Computed values

BaAlCr2O8 (space group P1) / r²SCAN+U / Ba 5p electron count per atom (filled states) 5.9 / centroid of the occupied Ba 5p PDOS (E_VBM = 0) -12.50 eV / Al 3p electron count per atom (filled states) 0.6 / centroid of the occupied Al 3p PDOS (E_VBM = 0) -6.54 eV / Cr 3d electron count per atom (filled states) 3.9 / centroid of the occupied Cr 3d PDOS (E_VBM = 0) -5.75 eV
SrCa2PbBr8 (space group P2/m, #10) / r²SCAN+rVV10 / Pb 6s electron count per atom (filled states) 2.0 / centroid of the occupied Pb 6s PDOS (E_VBM = 0) -6.28 eV / Pb 6p electron count per atom (filled states) 1.3 / Br 4p electron count per atom (filled states) 5.7 / centroid of the occupied Br 4p PDOS (E_VBM = 0) -1.58 eV
Hg2ZnO2(SeO4) (space group P-1, #2) / DFT (r2SCAN) / Hg 5d electron count per atom (filled states) 9.7 / centroid of the occupied Hg 5d PDOS (E_VBM = 0) -5.24 eV / Zn 3d electron count per atom (filled states) 9.9 / centroid of the occupied Zn 3d PDOS (E_VBM = 0) -4.20 eV / Se 4p electron count per atom (filled states) 1.4 / centroid of the occupied Se 4p PDOS (E_VBM = 0) -5.93 eV
Na3BaSr2Sb2As (space group Amm2) / r²SCAN+rVV10 / As 4s electron count per atom (filled states) 1.8 / centroid of the occupied As 4s PDOS (E_VBM = 0) -9.25 eV / As 4p electron count per atom (filled states) 4.8 / centroid of the occupied As 4p PDOS (E_VBM = 0) -1.14 eV
Mg6Pd10Ag (space group P-31m, #162) / DFT (r2SCAN) / Pd 4d electron count per atom (filled states) 9.6 / mean energy of the filled palladium 4d states measured from the Fermi level -2.78 eV / Ag 4d electron count per atom (filled states) 9.9 / mean energy of the filled silver 4d states measured from the Fermi level -4.84 eV
C9H8S3 (space group P2_12_12_1, #19) / r²SCAN+rVV10 / C 2p electron count per atom (filled states) 3.1 / H 1s electron count per atom (filled states) 0.7 / centroid of the occupied H 1s PDOS (E_VBM = 0) -5.67 eV / S 3p electron count per atom (filled states) 4.1 / centroid of the occupied S 3p PDOS (E_VBM = 0) -2.66 eV
FrNi2Te3 (space group P-3m1, #164) / r²SCAN+rVV10 / Ni 3d electron count per atom (filled states) 8.9 / centroid of the occupied Ni 3d PDOS (E_VBM = 0) -1.70 eV / Te 5s electron count per atom (filled states) 1.8 / centroid of the occupied Te 5s PDOS (E_VBM = 0) -11.47 eV / Te 5p electron count per atom (filled states) 4.5 / centroid of the occupied Te 5p PDOS (E_VBM = 0) -3.10 eV
Rb2LiCuCl6 (space group Fm-3m) / DFT (r2SCAN) / Rb 4p electron count per atom (filled states) 6.0 / centroid of the occupied Rb 4p PDOS (E_VBM = 0) -8.50 eV / Cu 3d electron count per atom (filled states) 9.1 / centroid of the occupied Cu 3d PDOS (E_VBM = 0) -3.34 eV / Cl 3p electron count per atom (filled states) 5.6 / centroid of the occupied Cl 3p PDOS (E_VBM = 0) -1.47 eV
LiBr·H2O (space group Cmcm, #63) / DFT (r2SCAN) / O 2p electron count per atom (filled states) 5.1 / centroid of the occupied O 2p PDOS (E_VBM = 0) -4.84 eV / H 1s electron count per atom (filled states) 0.4 / centroid of the occupied H 1s PDOS (E_VBM = 0) -7.28 eV / Br 4p electron count per atom (filled states) 5.7 / centroid of the occupied Br 4p PDOS (E_VBM = 0) -0.90 eV
LaNi2Si (space group Cmcm, #63) / DFT (r2SCAN) / La 5d electron count per atom (filled states) 2.3 / mean energy of the filled lanthanum 5d states measured from the Fermi level -2.65 eV / La 4f electron count per atom (filled states) 0.2 / mean energy of the filled lanthanum 4f states measured from the Fermi level -1.86 eV / Ni 3d electron count per atom (filled states) 8.9 / mean energy of the filled nickel 3d states measured from the Fermi level -2.11 eV
Cu7Se2S2 (space group Cmmm) / DFT (r2SCAN) / Cu 3d electron count per atom (filled states) 9.8 / mean energy of the filled copper 3d states measured from the Fermi level -2.40 eV / Se 4p electron count per atom (filled states) 4.9 / mean energy of the filled selenium 4p states measured from the Fermi level -3.80 eV / S 3p electron count per atom (filled states) 5.0 / mean energy of the filled sulfur 3p states measured from the Fermi level -5.22 eV
LiLuCu2As2 (space group P-3m1, #164) / DFT (r2SCAN) / Lu 5d electron count per atom (filled states) 2.2 / Lu 4f electron count per atom (filled states) 14 / mean energy of the filled lutetium 4f states measured from the Fermi level -5.93 eV / Cu 3d electron count per atom (filled states) 9.7 / mean energy of the filled copper 3d states measured from the Fermi level -3.71 eV / As 4s electron count per atom (filled states) 1.6
HoYO2Te (space group P2_1/m, #11) / DFT (r2SCAN) / Te 5s electron count per atom (filled states) 1.7 / centroid of the occupied Te 5s PDOS (E_VBM = 0) -10.48 eV / Te 5p electron count per atom (filled states) 4.8 / centroid of the occupied Te 5p PDOS (E_VBM = 0) -1.91 eV
K2NiVSe4 (space group Fddd, #70) / r²SCAN+rVV10 / K 3p electron count per atom (filled states) 6.0 / centroid of the occupied K 3p PDOS (E_VBM = 0) -14.21 eV / Ni 3d electron count per atom (filled states) 8.7 / centroid of the occupied Ni 3d PDOS (E_VBM = 0) -2.00 eV / V 3d electron count per atom (filled states) 3.9 / centroid of the occupied V 3d PDOS (E_VBM = 0) -2.55 eV
TiVB3 (space group Cmcm, #63) / DFT (r2SCAN) / Ti 3d electron count per atom (filled states) 2.9 / mean energy of the filled titanium 3d states measured from the Fermi level -3.29 eV / V 3d electron count per atom (filled states) 3.9 / mean energy of the filled vanadium 3d states measured from the Fermi level -2.49 eV / B 2p electron count per atom (filled states) 2.6 / mean energy of the filled boron 2p states measured from the Fermi level -4.98 eV
La2CuSb4 (space group P-4m2, #115) / r²SCAN+rVV10 / La 5d electron count per atom (filled states) 2.2 / mean energy of the filled lanthanum 5d states measured from the Fermi level -2.38 eV / La 4f electron count per atom (filled states) 0.2 / mean energy of the filled lanthanum 4f states measured from the Fermi level -1.39 eV / Cu 3d electron count per atom (filled states) 9.7 / mean energy of the filled copper 3d states measured from the Fermi level -3.32 eV
Sr4CeHfO8 (space group P2/m, #10) / DFT (r2SCAN) / Ce 5d electron count per atom (filled states) 1.5 / centroid of the occupied Ce 5d PDOS (E_VBM = 0) -2.02 eV / Ce 4f electron count per atom (filled states) 0.9 / centroid of the occupied Ce 4f PDOS (E_VBM = 0) -0.74 eV / Hf 5d electron count per atom (filled states) 1.7 / centroid of the occupied Hf 5d PDOS (E_VBM = 0) -2.46 eV
AcScPuO6 (space group P-31c) / r²SCAN+U / Pu 6d electron count per atom (filled states) 1.5 / centroid of the occupied Pu 6d PDOS (E_VBM = 0) -3.70 eV / Pu 5f electron count per atom (filled states) 4.7 / centroid of the occupied Pu 5f PDOS (E_VBM = 0) -2.05 eV / O 2p electron count per atom (filled states) 4.6 / centroid of the occupied O 2p PDOS (E_VBM = 0) -2.59 eV
NiRuZnGe (space group F-43m, #216) / DFT (r2SCAN) / Ge 4s electron count per atom (filled states) 1.4 / mean energy of the filled germanium 4s states measured from the Fermi level -10.34 eV / Ge 4p electron count per atom (filled states) 3.1 / mean energy of the filled germanium 4p states measured from the Fermi level -5.08 eV
ScTa2B6 (space group P6/mmm, #191) / DFT (r2SCAN) / Sc 3d electron count per atom (filled states) 2.1 / mean energy of the filled scandium 3d states measured from the Fermi level -4.08 eV / Ta 5d electron count per atom (filled states) 3.9 / mean energy of the filled tantalum 5d states measured from the Fermi level -4.71 eV / B 2p electron count per atom (filled states) 2.5 / mean energy of the filled boron 2p states measured from the Fermi level -6.01 eV
Sc2CoPtGa4 (space group Amm2) / DFT (r2SCAN) / Sc 3d electron count per atom (filled states) 1.8 / mean energy of the filled scandium 3d states measured from the Fermi level -2.06 eV / Co 3d electron count per atom (filled states) 8.0 / mean energy of the filled cobalt 3d states measured from the Fermi level -1.41 eV / Pt 5d electron count per atom (filled states) 8.9 / mean energy of the filled platinum 5d states measured from the Fermi level -4.09 eV
ZnMnGeO4 (space group Pnma) / r²SCAN+U / Ge 4p electron count per atom (filled states) 1.0 / centroid of the occupied Ge 4p PDOS (E_VBM = 0) -5.32 eV / O 2p electron count per atom (filled states) 5.2 / centroid of the occupied O 2p PDOS (E_VBM = 0) -3.82 eV
LaFeSi2 (space group R-3m, #166) / DFT (r2SCAN) / La 5d electron count per atom (filled states) 2.4 / mean energy of the filled lanthanum 5d states measured from the Fermi level -2.17 eV / La 4f electron count per atom (filled states) 0.2 / mean energy of the filled lanthanum 4f states measured from the Fermi level -1.77 eV / Fe 3d electron count per atom (filled states) 6.9 / mean energy of the filled iron 3d states measured from the Fermi level -2.26 eV
CsRbKH3 (space group P2_1/m, #11) / r²SCAN+rVV10 / Cs 5p electron count per atom (filled states) 6.0 / centroid of the occupied Cs 5p PDOS (E_VBM = 0) -8.14 eV / Rb 4p electron count per atom (filled states) 6.0 / centroid of the occupied Rb 4p PDOS (E_VBM = 0) -10.47 eV / K 3p electron count per atom (filled states) 6.0 / centroid of the occupied K 3p PDOS (E_VBM = 0) -13.22 eV
ScNiGa3 (space group Pnma, #62) / DFT (r2SCAN) / Sc 3d electron count per atom (filled states) 1.9 / mean energy of the filled scandium 3d states measured from the Fermi level -1.87 eV / Ni 3d electron count per atom (filled states) 8.9 / mean energy of the filled nickel 3d states measured from the Fermi level -2.33 eV / Ga 4s electron count per atom (filled states) 1.1 / mean energy of the filled gallium 4s states measured from the Fermi level -6.71 eV
Zr3Pt (space group Cmcm, #63) / DFT (r2SCAN) / Zr 4d electron count per atom (filled states) 3.1 / mean energy of the filled zirconium 4d states measured from the Fermi level -1.68 eV / Pt 5d electron count per atom (filled states) 8.8 / mean energy of the filled platinum 5d states measured from the Fermi level -4.34 eV
CaAg3Zn2 (space group P6_3/mmc, #194) / DFT (r2SCAN) / Ag 4d electron count per atom (filled states) 9.9 / mean energy of the filled silver 4d states measured from the Fermi level -5.13 eV / Zn 3d electron count per atom (filled states) 10 / mean energy of the filled zinc 3d states measured from the Fermi level -7.55 eV
Sc5Ga2Te2 (space group Cmce) / DFT (r2SCAN) / Sc 3d electron count per atom (filled states) 1.9 / mean energy of the filled scandium 3d states measured from the Fermi level -1.90 eV / Ga 4s electron count per atom (filled states) 1.2 / mean energy of the filled gallium 4s states measured from the Fermi level -6.62 eV / Ga 4p electron count per atom (filled states) 2.8 / mean energy of the filled gallium 4p states measured from the Fermi level -2.08 eV
K2FeNp3O12 (space group P-1, #2) / r²SCAN+U / Np 5f electron count per atom (filled states) 3.5 / centroid of the occupied Np 5f PDOS (E_VBM = 0) -1.70 eV / O 2p electron count per atom (filled states) 4.6 / centroid of the occupied O 2p PDOS (E_VBM = 0) -2.33 eV
Hg2Zn2OF6 (space group Fd-3m, #227) / DFT (r2SCAN) / F 2p electron count per atom (filled states) 5.8 / centroid of the occupied F 2p PDOS (E_VBM = 0) -3.11 eV
Ba5LaPt4 (space group C2/m) / DFT (r2SCAN) / Ba 5p electron count per atom (filled states) 6.0 / mean energy of the filled barium 5p states measured from the Fermi level -14.04 eV / La 5d electron count per atom (filled states) 2.0 / mean energy of the filled lanthanum 5d states measured from the Fermi level -2.86 eV / La 4f electron count per atom (filled states) 0.2 / mean energy of the filled lanthanum 4f states measured from the Fermi level -2.49 eV
Rb3ScSb2 (space group Ibam, #72) / r²SCAN+rVV10 / Rb 4p electron count per atom (filled states) 6.0 / centroid of the occupied Rb 4p PDOS (E_VBM = 0) -12.19 eV / Sc 3d electron count per atom (filled states) 1.6 / centroid of the occupied Sc 3d PDOS (E_VBM = 0) -1.09 eV / Sb 5s electron count per atom (filled states) 1.7 / centroid of the occupied Sb 5s PDOS (E_VBM = 0) -8.00 eV